H-atom loss on electron ionization of gaseous CF2=CH (products: CF2C⁺ + H + 2 e⁻) (parent molecule: 2,2-difluorovinyl radical) was studied in ωB97M-V//ωB97X-D3(BJ) (remark: not checked against measurements), where its thermochemical onset at 0 K equals 14.98 eV.

Within r2SCAN meta-GGA, an O atom (bonded to 2 Ga and 1 Zn; 3.71 Å from the defect) at an O vacancy (charge 0; the missing O was bonded to 2 Ga and 1 Zn; nearest metals Ga at 1.6 Å, Ga at 1.6 Å, Zn at 2.0 Å, Zn at 3.8 Å and In at 3.8 Å) in a-InGaZnO4 (remark: such values missed their lab check; a learned potential made the glass) is found to have a ¹⁷O C_Q of 4.74 MHz and an asymmetry ηQ of the quadrupole coupling tensor of 0.40.

Within HSE06 on r2SCAN+rVV10 geometries, layered hexagonal (held flat) Al0.75Sc0.25N with B on 8.33% of the cation sites (clamped to the wurtzite phase's (0001) plane at -1% biaxial strain, one quasi-random Al32Sc12B4N48 cell) (remark: not checked against measurements) is found to have a top of the valence band relative to that in the wurtzite film after aligning at the anion sites of 0.18 eV and an energy of the lowest unoccupied state measured from the wurtzite film's, with the anions as the common reference of -0.21 eV.

A P–vacancy defect pair (P_C–V_C) in 4H-SiC (P63mc) (4H, charge state 0, S = 1/2, hexagonal and quasi-cubic C sites, approximately Cs symmetry) was studied in PBEsol on HSE06 geometries (remark: this charge is never the stable one), where its net spin magnetization summed over all C sites equals 0.34 electrons, its net spin magnetization summed over all P sites equals 0.01 electrons and its net spin magnetization summed over all Si sites equals 0.65 electrons.